1. AlGa2P2As (P3m1, No. 156), (11-20) slab, film thickness 7.9 Å: PBE+D3(BJ) valence band maximum below the vacuum level 5.44 eV
2. CsCl-type KCl: DFT-r2SCAN cell length a 3.768 angstrom, theoretical density 2.314 g/cm^3, mean nearest-neighbour distance 3.263 angstrom, shortest interatomic distance 3.263 angstrom; vs experimental value: KCl (sylvine, Fm-3m): density = 1.98 g/cm³